Simulation summary

gas-phase reaction WCl2(NMe2)4 → WCl2(NMe2)3 + NMe2 by PBE0-D3(BJ) -> r(W-N), leaving ligand, reactant geometry 1.982 Å, Wiberg-Mayer bond order to the leaving group (total) 0.97, relaxed force constant of the breaking bond 319 N/m, q_Bader(leaving ligand) in the reactant -0.36 e, vertical bond dissociation energy, electronic energy only 313 kJ/mol
gas-phase reaction WF5(NEt2) → WF5 + NEt2 by PBE0-D3(BJ) -> r(W-N), leaving ligand, reactant geometry 1.915 Å, Wiberg-Mayer bond order to the leaving group (total) 1.13, relaxed force constant of the breaking bond 441 N/m, q_Bader(leaving ligand) in the reactant -0.21 e, vertical bond dissociation energy, electronic energy only 428 kJ/mol
the gas-phase reaction W(NtBu)2(NEt2)2 → W(NtBu)2(NEt2) + NEt2 by PBE0-D3(BJ) -> r(W-N), leaving ligand, reactant geometry 1.958 Å, Wiberg-Mayer bond order to the leaving group (total) 0.91, relaxed force constant of the breaking bond 376 N/m, q_Bader(leaving ligand) in the reactant -0.48 e, vertical bond dissociation energy, electronic energy only 390 kJ/mol
the gas-phase reaction WF5(NMe2) → WF5 + NMe2 by PBE0-D3(BJ) -> r(W-N), leaving ligand, reactant geometry 1.920 Å, Wiberg-Mayer bond order to the leaving group (total) 1.10, relaxed force constant of the breaking bond 439 N/m, q_Bader(leaving ligand) in the reactant -0.23 e, vertical bond dissociation energy, electronic energy only 411 kJ/mol
the gas-phase reaction W(NEt2)6 → W(NEt2)5 + NEt2 by PBE0-D3(BJ) -> r(W-N), leaving ligand, reactant geometry 2.047 Å, Wiberg-Mayer bond order to the leaving group (total) 0.85, relaxed force constant of the breaking bond 245 N/m, q_Bader(leaving ligand) in the reactant -0.46 e, vertical bond dissociation energy, electronic energy only 319 kJ/mol
gas-phase reaction WCl5(NiPr2) → WCl5 + NiPr2 by PBE0-D3(BJ) -> r(W-N), leaving ligand, reactant geometry 1.936 Å, Wiberg-Mayer bond order to the leaving group (total) 1.16, relaxed force constant of the breaking bond 360 N/m, q_Bader(leaving ligand) in the reactant -0.13 e, vertical bond dissociation energy, electronic energy only 357 kJ/mol
gas-phase reaction WCl2(NH2)4 → WCl2(NH2)3 + NH2 by PBE0-D3(BJ) -> r(W-N), leaving ligand, reactant geometry 1.976 Å, Wiberg-Mayer bond order to the leaving group (total) 0.98, relaxed force constant of the breaking bond 311 N/m, q_Bader(leaving ligand) in the reactant -0.42 e, vertical bond dissociation energy, electronic energy only 365 kJ/mol
the gas-phase reaction WOCl4(py) → WOCl4 + pyridine, py: pyridine by PBE0-D3(BJ) -> r(W-N), leaving ligand, reactant geometry 2.463 Å, Wiberg-Mayer bond order to the leaving group (total) 0.24, relaxed force constant of the breaking bond 71 N/m, q_Bader(leaving ligand) in the reactant 0.08 e, vertical bond dissociation energy, electronic energy only 125 kJ/mol